Simulation summary

Within ωB97M-V/SMD//B3LYP-D4, the aqueous cleavage of the Si-O bond of Si(OH)2(O⁻)-OSiH3 (a cluster model of SiO2 in an alkali) by water (helped by H3PO4) (associative alternative to the lowest reaction path identified, at 1 M etchant with 3 more explicit waters) (remark: this method missed its lab check) is found to have a Gibbs energy barrier at 25 °C (largest rise from the reactants or any minimum reached first) of 62.3 kJ/mol.

Within ωB97M-V//ωB97X-D3(BJ), the gas-phase dissociation RuCpH(CO)2⁺ → RuCpH(CO)⁺ + CO (remark: not checked against measurements; far from the other functionals) is found to have a dissociation energy at 0 K of 1.82 eV.

the surface reaction AlCl(ads) + H(ads) → Al(ads) + HCl(ads) on Al/Co-terminated CoAl(110) was studied in harmonic transition-state theory on r2SCAN+rVV10//rev-vdW-DF2 (remark: the same calculation in rev-vdW-DF2 missed its lab check on barriers; no saddle was found on the path; the slab's lower magnetic state isn't used), where its log10 of the forward rate constant in s⁻¹ (200 °C, per site at unit coverages) equals -16.2, its log10 of the forward rate constant in s⁻¹ (300 °C, per site at unit coverages) equals -10.8 and its log10 of the forward rate constant in s⁻¹ (400 °C, per site at unit coverages) equals -7.0.

N_{As} in cubic boron arsenide (No. 216) (charge state -1, 1 unpaired electron, off-center N, free-carrier scattering neglected, defect concentration 1×10²⁰ cm⁻³, T = 300 K, RTA) was studied in PBEsol (partly with r2SCAN force constants) + T-matrix and Boltzmann transport (remark: the same calculation in r2SCAN missed its lab check on dopants that give free carriers; leaves out scattering by the defect's spin or reorientation; from a small supercell, whose images affect the defect strongly), where its phonon frequency (below which 50% of the heat is carried) equals 2.6 THz and its phonon mean free path (below which 50% of the heat is carried) equals 360 nm.